Calculations on Ag<sub>3</sub>O<sub>4</sub>V (C2/c) with BLYP yield a calculated band gap of 1.26 eV.
Calculations on BLiO<sub>3</sub>Sr (P2<sub>1</sub>/c) with r2SCAN yield a calculated band gap of 5.14 eV. In the lab, BLiO3Sr (P21/c) shows an optical gap of 5.81 eV (powder, Gd-doped phosphor study, sol-gel, diffuse reflectance).